compound	system	theory	remark	energy change on moving the solute from its most stable bulk W site to the most stable segregation site (negative if bound) [eV]
silicon-containing Σ = 7 (321)[-111] symmetrical tilt boundary in body-centred cubic W	number of solute atoms per unit GB area = 1.06 nm⁻²	PBEsol	the same calculation in r2SCAN missed its lab check	-1.21